DFT results

Crystal & System & Theory & Remark & Harmonic frequency ω [cm^-1] \\
\hline
α-cristobalite SiO2(101) with 4.9 single silanols per nm² & band of the wag of CH2 bonded to C and N (the higher in wavenumber of 2 such; one mode per cell) at the reacting site after the step O-H* + SiMe3(NEt2) → O-SiMe2(NEt2)* + CH4, 1.6 nm² cell & DFT (PBEsol) & such values missed their lab check in r2SCAN+rVV10; the product may have lower forms & 1355 \\